Computed values

## 4H-CSi (space group P6_3mc), Ta substituting for Si (Ta_Si), at the 2a Wyckoff position with 4 C nearest neighbours, average distance 1.88 Å
HSE06 results
remark: spin-orbit coupling matters here, and is left out; less sure for a partly filled d or f shell; a lower state may be missing; a charge may not be stable; the host's gap may be too narrow
transition level above valence band (0/-1): 3.11 eV
transition level below conduction band (0/-1): 0.03 eV

## dissociation of adsorbed SiBr2N(CH3)2 into adsorbed N(CH3)2 and SiBr2 on the Si-terminated C54 TiSi2(111) surface
optB88-vdW//rev-vdW-DF2 results
remark: not checked against measurements
reaction energy (each species adsorbed separately): 0.37 eV

## aluminum-doped HfO2 in the polar Pca2_1 phase, Al on 6.25% of cation sites with compensating V_O on 1.56% of O sites, (001) film, +2% biaxial strain, Hf30Al2O63 SQS cell, single domain, axis 1 = long axis, axis 3 ∥ P (fluorite reference)
LDA results
remark: not checked against measurements
elastic constant C44: 76 GPa
elastic constant C55: 55 GPa
elastic constant C66: 93 GPa

## dissociation of adsorbed Ru(CH3)F4 into adsorbed RuF4 and CH3 on the Al-terminated RuAl(100) surface
harmonic transition-state theory on r²SCAN+rVV10//rev-vdW-DF2 results
remark: the same calculation in rev-vdW-DF2 missed its lab check on barriers; further bonds break past the saddle
log10 of the forward rate constant in s⁻¹ (200 °C): -14.9
log10 of the forward rate constant in s⁻¹ (300 °C): -10.1
log10 of the forward rate constant in s⁻¹ (400 °C): -6.7
log10 of the backward rate constant in s⁻¹ (300 °C, per site at unit coverages): -12.6

## bare Mo(110) vs. monoclinic ZrO2(-111) hydroxylated to 4.5 nm⁻² bridging OH, initial uptake of MoOF4 with no inhibitor, precursor partial pressure 10 Pa
transition-state theory on optB88-vdW//r²SCAN+rVV10 (no better than guessing on published processes) results
remark: r2SCAN+rVV10 missed its lab check on sticking probabilities; first steps on ideal surfaces, not a film's selectivity; this approach missed its lab check on selectivity; uptake on Mo(110) may be too high; uptake on ZrO2 may be too high
log10 of the uptake rate on Mo(110) over that on ZrO2 (250 °C): 0.0
log10 of the uptake rate on Mo(110) over that on ZrO2 (400 °C): 0.0
log10 of the uptake rate on Mo(110) over that on ZrO2 (550 °C): 0.0

## a-Al2O3 on a-Si3N4, N atom (bonded to 3 Si at 1.69 to 1.71 Å; 1.2 Å into the amorphous Si3N4 from the interface) in a stack
HSE06 results
remark: one small model of the interface
intrinsic-atomic-orbital (IAO) charge of N (ground state): -1.12 e

## single Au atom on freestanding 1T-SnS2 monolayer with two S vacancies at nearest sites on opposite faces, adatom at its binding site
r²SCAN+rVV10 results
Bader charge of Au: -0.24 e
Hirshfeld moment of Au: 0.10 μB
net spin moment: 1 μB
shortest Au-S distance: 2.64 Å
shortest Au-Sn distance: 2.77 Å

## a free-standing (111) film of 8 cation layers cut from polar orthorhombic (Pca21) Hf0.5Zr0.5O2, polar axis c, Hf and Zr in alternate planes, with 4 H2O taken up on each face per 45 Å² cell
r²SCAN+rVV10 results
remark: not checked against measurements
change from the bulk in the spacing between cation layers 7 and 8 (counted from the polarization's positive face): 0.2 %

## Si2N2O (space group Cmc21), F on O's site next to a vacancy of O, charge -1, atom: F with 1 Si at 1.77 Å, part of the defect
r²SCAN ΔSCF results
remark: such values missed their lab check, which had only other elements
core-level F 1s binding-energy shift (relative to F on O's site at charge +1): -5.85 eV
initial-state part of the F 1s shift (relative to F on O's site at charge +1): -5.43 eV
final-state (screening) part of the F 1s shift (relative to F on O's site at charge +1): -0.42 eV

## dipolar dissociation (DD) channel e⁻ + SiF2Cl2 → F⁻ + [SiFCl2]⁺ + e⁻ (gas phase)
CCSD(T)//ωB97X-D3(BJ) results
remark: not checked against measurements
thermochemical threshold energy at 0 K: 11.61 eV

## alpha-quartz O2Si (space group P3_221), F-H pair (F_i–H_i), charge state 0
r2SCAN results
Bader charge of O (one atom 3.3 Å from the defect's centre): -1.61 e
Bader charge of O (one atom 3.4 Å from the defect's centre): -1.62 e
Bader charge of Si (one atom 3.5 Å from the defect's centre): 3.23 e
Bader charge of O (one atom 3.5 Å from the defect's centre): -1.61 e
Bader charge of O (one atom 3.8 Å from the defect's centre): -1.62 e
Bader charge of Si (one atom 4.0 Å from the defect's centre): 3.23 e

## gaseous LaHEt2⁻, doublet, anion of: diethylhydridolanthanum
ωB97X-D3(BJ) results
zero-point energy: 3.483 eV

## layered hexagonal (held flat) ZnO with Mg on 50% of the cation sites, clamped to the wurtzite phase's (0001) plane at 0% biaxial strain, one quasi-random Zn24Mg24O48 cell
r2SCAN results
remark: the same calculation in HSE06 missed its lab check
computed band gap (counting any defect levels): 2.83 eV

## amorphous Al2O3 with 7.2 OH per nm², reaction O-H* + GaMe3 → O-GaMe2* + CH4 (GaMe3 = trimethylgallium) at a full inhibitor layer of aniline (bound by aniline + OH* → C6H6N* + H2O; 4.5 per nm²), less one molecule per cell,, 1.11 nm² cell, gas at 10 Pa
transition-state theory on HSE06-D3(BJ)//r²SCAN+rVV10 results
remark: not checked against measurements; a higher saddle may lie on the way; one patch of a glass that a learned potential made; the slab has a lower form; with estimated vibrations
log10 of the net rate per site in s⁻¹, ignoring competing reactions (150 °C): -8.3
log10 of the net rate per site in s⁻¹, ignoring competing reactions (250 °C): -7.4
log10 of the net rate per site in s⁻¹, ignoring competing reactions (350 °C): -6.7

## N_O at the 180° domain wall on (010) in polar orthorhombic Hf0.5Zr0.5O2 (space group Pca2_1), cations ordered in alternating (001) layers, wall conserving the tetragonal pattern and polar-layer registry, q = -1 defect on a 3-coordinate O site, (0.25, 0.75, 0.25) in the paraelectric parent cell, one per 53 Å² of wall, switching path with O inside its cation tetrahedron throughout
PBEsol on r²SCAN+rVV10 geometries results
remark: not checked against measurements
barrier for the same area of wall without the defect: 0.127 eV

## amorphous WO3 with 4.1 OH per nm² (a model of tungsten's native oxide), tricarbonyl(trimethylenemethane)ruthenium adsorbed on a full inhibitor layer of acetic acid (bound by AcOH + OH* → C2H3O2* + H2O; 3.4 per nm²), 1.46 nm² cell
r²SCAN+rVV10 results
remark: one patch of a glass that a learned potential made
shortest distance from the molecule's H to the surface's O: 2.23 Å
height of the precursor's Ru above the undisturbed layer's top heavy atom: 0.8 Å
net Bader charge of the adsorbed molecule: 0.02 e

## porous OSG low-k dielectric (SiCOH) with Si:CH3 = 3:2 (represented by Si27C18O45H54), reaction Si-O + NH3 → Si-NH2 + H-O of one molecule with one Si-O bond, at one 1.62 Å bond picked as typical, with the attacked Si bonded to 3 O and 1 C, and the leaving O to 2 Si at an angle of 141° to the bond, before the molecule comes
r²SCAN+rVV10 results
remark: the glass is a bond-switching model
Bader charge of the attacked Si: 3.15 e
Bader charge of the leaving O: -1.64 e

## isolated neutral Fe–Ta atom pair, energetically most favorable electronic state identified
scalar-relativistic r²SCAN results
energy of the next electron configuration found above the lowest (0.9 Å apart): 0.62 eV
energy of the next electron configuration found above the lowest (1 Å apart): 0.50 eV
energy of the next electron configuration found above the lowest (1.1 Å apart): 0.33 eV
energy of the next electron configuration found above the lowest (1.2 Å apart): 0.11 eV
energy of the next electron configuration found above the lowest (1.3 Å apart): 0.13 eV
energy of the next electron configuration found above the lowest (1.4 Å apart): 0.36 eV

## CH2F2 adsorbed on hydroxylated monoclinic HfO2(-111), with 2.3 terminal OH and 2.3 bridging OH per nm², coverage 0.76 per nm², intact
rev-vdW-DF2//r²SCAN+rVV10 results
remark: not checked against measurements
adsorption energy (negative if bound): -0.60 eV

## amorphous phase of InGaZnO4 (270 K/ps quench), Zn atom (neighbours O at 1.89, 1.90, 1.95 and 2.27 Å; nearest metal Zn at 2.97 Å; 2.9 Å from the defect) at interstitial H (charge +1; as a hydroxyl; nearest metals Ga at 2.4 Å, Zn at 2.5 Å, Zn at 2.6 Å, In at 2.9 Å and Zn at 2.9 Å)
HSE06 on r²SCAN geometries results
remark: such values missed their lab check; a learned potential made the glass; includes a lasting rearrangement of the glass
quadrupole coupling C_Q of ⁶⁷Zn: 40.7 MHz
field-gradient asymmetry η: 0.42

## Al3Ti (space group I4/mmm), freestanding nanowire (growth direction [100], diameter 0.65 nm), D022 structure, 8 atoms per repeat, as Al6Ti2
RPBE on rescaled r²SCAN geometries results
density of states at the Fermi level: 0.738 states/(eV atom)

## Ge (space group Fd-3m), Ge PKA, struck atom bonded to 4 Ge, 51.4 eV transferred, single event, 144 atoms per cell, 0 K, initial momentum along [-0.04 -0.73 1], 35° off the direction to a bonded atom, Ge lying 4.0 Å downrange at a lateral offset of 0.6 Å
r²SCAN molecular dynamics results
kinetic energy of the struck atom (at 669.55 fs): 0.40 eV
kinetic energy of the struck atom (at 999.03 fs): 0.49 eV
kinetic energy of the struck atom (at 1494.67 fs): 0.12 eV

## β-Si3N4 (0001) facet functionalized with NH2 at 6.0/nm² and NH at 6.0/nm², In atom (in CH5InN; bonded to N and C, and to 3 N of the surface) of the adsorbed product of the step N-InMe2* + NH3 → N-InMe(NH2)* + CH4 (earlier: InMe3 binds at N-H and loses Me as CH4), adsorbed at an areal density of 0.67/nm²
r²SCAN ΔSCF on r²SCAN+rVV10 geometries results
remark: not checked against measurements; the product may have lower forms
core-level In 3d5/2 binding-energy shift (relative to In bonded to 3 C in gaseous InMe3): -2.49 eV
initial-state part of the In 3d5/2 shift (relative to In bonded to 3 C in gaseous InMe3): -1.21 eV
final-state (screening) part of the In 3d5/2 shift (relative to In bonded to 3 C in gaseous InMe3): -1.28 eV

## [Ti(H3SiO4)(OH)3(H2O)2]⁰(aq), octahedral, singlet, ligand bound by 1 O, protonated at O ×3; ligand, in any protonation state: silicate
B3LYP-D4/C-PCM with 12 explicit outer waters results
mean bond length from Ti to the ligand's O: 1.862 Å
mean bond length from Ti to hydroxide: 1.864 Å
mean bond length from Ti to water: 2.417 Å
number of hydrogen bonds donated to the outer waters: 8
number of hydrogen bonds accepted from the outer waters: 6

## reaction RhH(PF3)2* + H* → Rh(PF3)2* + H2* on the Al/Rh-terminated RhAl(110) surface
r²SCAN+rVV10//rev-vdW-DF2 results
remark: the same calculation in rev-vdW-DF2 missed its lab check; a much lower path may exist; only an estimate, as no saddle converged
activation barrier from the separately adsorbed reactants: 1.75 eV

## O interstitial at the asymmetric Σ27 (1 -4 1)/(-11 -4 5) grain boundary in bcc W (θ = 35.4°), site 29 of 88, sorted from most to least stable with an ML potential, 0.78 solute atoms nm⁻²
PBEsol results
remark: not checked against measurements; the solute changed the boundary's structure
segregation energy from its most stable site in bulk W (negative if bound): -2.33 eV

## amorphous InGaZnO_x (In/Ga/Zn molar ratio 2/1/1), O atom (of a hydroxyl; neighbours In at 2.22 Å (which has 5 O), In at 2.30 Å (6 O), In at 2.45 Å (6 O); H at 0.986 Å; 0.99 Å from the defect) at interstitial H (charge +1; as a hydroxyl; nearest metals In at 2.6 Å, Ga at 2.6 Å, In at 2.6 Å, Ga at 2.6 Å and In at 2.9 Å), 1 eV broadening applied, energy calibrant: measured ZnO peak
r²SCAN with a full core hole results
remark: such values missed their lab check; a learned potential made the glass; includes a lasting rearrangement of the glass
onset of the O K-edge absorption (where the cross-section reaches 0.25 Mb): 533.10 eV
centroid of the O K-edge absorption (over 528 to 548 eV): 538.92 eV
peak energy of the O K-edge absorption (1st of 2 peaks): 535.1 eV
peak energy of the O K-edge absorption (2nd of 2 peaks): 538.1 eV

## XeF2 adsorbed on a free monolayer of WSe2, coverage 0.66 per nm², intact
r²SCAN+rVV10 results
net Bader charge on the adsorbate: -0.03 e
vacuum level shift on adsorption: 0.00 eV

## aqueous [Ca(C2H3O2)(H2O)6]⁺ ion, dodecahedral, singlet, ligand bound by 2 carboxyl O; ligand, in any protonation state: acetate
ωB97M-V/SMD//B3LYP-D4 with no outer waters results
intrinsic atomic orbital charge on Ca: 1.74 e
intrinsic atomic orbital charge on the acetate ligand: -0.92 e
mean intrinsic atomic orbital charge per water ligand: 0.03 e
intrinsic atomic orbital charge on the most positive H: 0.426 e

## SiO2/Si0.75Ge0.25(001) stack with the Si0.75Ge0.25 coherently strained to silicon, Si atom (bonded to 2 Si at 2.35 to 2.36 Å and 1 Ge at 2.37 Å; 2.3 Å from the defect's centre; 3.4 Å into the Si0.75Ge0.25 from the interface) at a Si vacancy (charge -1; spin moment 1 μB; 4.8 Å into the Si0.75Ge0.25 from the interface) in a stack
HSE06 ΔSCF results
remark: atoms' shifts narrowly missed their lab check; one small model of the interface; the alloy is an ordered stand-in; the mean of any spin-split line; includes a move of the unpaired electrons, which photoemission may not show; the frozen core made Si's shifts 12% too large in test molecules; not converged with the cell's size
core-level Si 2p binding-energy shift (relative to the mean line inside the Si0.75Ge0.25 without the defect): -0.95 eV

## reaction Mo((CH3)3CN)2(N(CH3)2)2* → Mo((CH3)3CN)(N(CH3)2)2* + (CH3)3CN* on Mo(110) precovered with 1.1 (CH3)3CN per nm², cell cross-section 1.75 nm^2
harmonic transition-state theory on r²SCAN+rVV10//rev-vdW-DF2 results
remark: the same calculation in rev-vdW-DF2 missed its lab check on clean surfaces' barriers; only an estimate, as no saddle converged; may be too fast, as any rise to the separated fragments isn't counted
log10 of the reaction probability per collision from the gas (300 °C, if the layer doesn't block it): 0.0

## Cl-terminated Si(100)-(2×1) (one Cl per dimer atom), etch step (*Si)2(*SiCl)SiCl + HCl(g) → (*Si)(*SiCl)SiCl2 + *SiH (HCl breaking the Si-Si back bond; biaxially strained by -2%), supercell cross-section 1.14 nm²
r²SCAN+rVV10 results
length of the new Si-Cl bond in the product: 2.06 Å
length of the new Si-H bond in the product: 1.49 Å